* K8Sb2Se in Immm: HSE06 calculated band gap 1.07 eV
* La2RhGe3 in P6/mmm: r2SCAN K0 88 GPa
* 15R-ZnS in R3m, (10-11) surface: r²SCAN+rVV10 surface energy per unit area 0.76 J/m^2
* GaGeO3 in P-31m, #162: G₀W₀@r²SCAN, before the exciton calculated Eg (G0W0, no excitonic correction) 4.76 eV